With MS1, we obtain for Ca5MgSe6 in P-62m, #189 a directionally averaged hole effective mass (harmonic mean) of 0.494 m_e.
Calculations on Rb2TeBr4I2 in I4/m with BEEF-vdW yield a directionally averaged hole effective mass (harmonic mean) of 1.350 m_e.
Calculations on an isolated sheet of Mg2Ga2S2Se3 in P-3m1, #164 (1 ML) with DFT (LDA) yield a directionally averaged hole effective mass (harmonic mean) of 0.354 m_e.
Calculations on an isolated sheet of W2S2SeTe in Cm, #8 (1 ML) with MS-B86bl yield a directionally averaged hole effective mass (harmonic mean) of 0.444 m_e.
Calculations on Ti3Pt2NiGe3 in P3m1, #156 with DFT (LDA) yield a directionally averaged hole effective mass (harmonic mean) of 0.816 m_e.
With DFT-PBEsol, we obtain for PbGe2F6 in C2/m, #12 a directionally averaged hole effective mass (harmonic mean) of 1.316 m_e.
With DFT-PBEsol, we obtain for In2Ga3P4As in Imm2, #44 a directionally averaged hole effective mass (harmonic mean) of 0.155 m_e, a Hill-averaged shear modulus G_H of 40.87 GPa, a Young's modulus (Voigt–Reuss–Hill average) of 103.5 GPa, a Hill-averaged Poisson ratio of 0.266 and an empirically estimated Vickers hardness of 6.171 GPa.
Calculations on SrI2 in R-3m with r2SCAN+D4 yield a directionally averaged hole effective mass (harmonic mean) of 0.844 m_e.
Calculations on BaInTaO5 in C2/c, #15 with r2SCAN+D3(BJ)-ATM yield a directionally averaged hole effective mass (harmonic mean) of 3.562 m_e.
Calculations on Mg2TiGeN4 in Pmn21, #31 with revTPSS yield a directionally averaged hole effective mass (harmonic mean) of 1.436 m_e.
With r2SCAN+D3(BJ), we obtain for La4H8Br3Cl in Pm, #6 a directionally averaged hole effective mass (harmonic mean) of 0.551 m_e and an energy of mixing ΔE_mix (reference states: LaH2Br and LaH2Cl, both in space group R-3m) of 0.567 meV atom⁻¹.
Calculations on Cu2CdGeSSe3 in Cm, #8 with DFT (r2SCAN) yield a directionally averaged hole effective mass (harmonic mean) of 0.171 m_e.
Calculations on MgScGaSe4 in P222, #16 with MGGAC yield a directionally averaged hole effective mass (harmonic mean) of 1.309 m_e.
With HLE16, we obtain for K4AgCl5 in I4, #79 (remark: doubtful) a directionally averaged hole effective mass (harmonic mean) of 3.747 m_e.
With rVV10, we obtain for a sheet of InGa3TeSe3 in Cm (1 layer) a directionally averaged hole effective mass (harmonic mean) of 0.231 m_e.
With r2SCAN+D3(BJ), we obtain for In8Te2Se3S3 in Cm a directionally averaged hole effective mass (harmonic mean) of 0.265 m_e.
With DFT-PBEsol, we obtain for Mg4ZnSSe4 in P1, #1 a directionally averaged hole effective mass (harmonic mean) of 0.474 m_e, a Hill-averaged shear modulus G_H of 17.50 GPa, a Young's modulus (Voigt–Reuss–Hill average) of 47.30 GPa, a highest Gamma-point phonon wavenumber of the calculated cell of 324.8 1/cm, an energy of mixing ΔE_mix (reference states: Zn5SSe4 and Mg5SSe4, both in space group I-4) of 8.125 meV atom⁻¹ and a Hill-averaged Poisson ratio of 0.351.
With SCAN+rVV10, we obtain for Mg2Cd3S3Te2 in R3m, #160 a directionally averaged hole effective mass (harmonic mean) of 0.333 m_e.
Calculations on BaSrLaTaO6 in Cm, #8 with WC (remark: doubtful) yield a directionally averaged hole effective mass (harmonic mean) of 3.089 m_e.
With DFT (r2SCAN), we obtain for MgCd2Hg2S5 in I-4m2, #119 a directionally averaged hole effective mass (harmonic mean) of 0.326 m_e.
Calculations on LiCuGa2Se4 in I-42m with DFT-PBEsol yield a directionally averaged hole effective mass (harmonic mean) of 0.298 m_e.
Calculations on ScSbS3 in P21/m, #11 with EV93 yield a directionally averaged hole effective mass (harmonic mean) of 0.649 m_e.
Calculations on Mg3HgTeSe3 in R3m, #160 with DFT-PBEsol yield a directionally averaged hole effective mass (harmonic mean) of 0.302 m_e, a Hill-averaged shear modulus G_H of 13.85 GPa, a Young's modulus (Voigt–Reuss–Hill average) of 37.69 GPa, a highest Gamma-point phonon wavenumber of the calculated cell of 286.1 1/cm, an energy of mixing ΔE_mix (reference states: Mg3HgTe4 and Mg3HgSe4, both in space group P-43m) of 11.39 meV atom⁻¹ and a Hill-averaged Poisson ratio of 0.360.
Calculations on IrAsTe in Pmn21, #31 with DFT (r2SCAN) (remark: doubtful: the gap is so narrow that the bands may be inverted) yield a directionally averaged hole effective mass (harmonic mean) of 0.268 m_e.